| compound | symmetry | method | remark | highest zone-center phonon [cm-1] |
|---|---|---|---|---|
| HfTiN2 | P4/nmm | PBE | without LO-TO splitting | 603 |